Calculations on cubic Ga2 Hg1 O4 (Fd-3m) with HSE06 with spin-orbit coupling where it matters, at 300 K yield an n-type DOS effective mass md* at the HSE06 level of 0.21 m_e. Calculations on tetragonal Al2 Mg3 Sn1 Te8 (P-4) (carriers: electrons) with HSE06 with spin-orbit coupling where it matters, at 300 K yield an n-type DOS effective mass md* at the HSE06 level of 0.28 m_e. With HSE06 with spin-orbit coupling where it matters, at 300 K, we obtain for orthorhombic Cd1 Ge1 In3 N5 (C2221) (carriers: electrons) an n-type DOS effective mass md* at the HSE06 level of 0.10 m_e. With HSE06 with spin-orbit coupling where it matters, at 300 K, we obtain for orthorhombic Ga7 Hg4 In1 O16 (Pmc21) an n-type DOS effective mass md* at the HSE06 level of 0.39 m_e.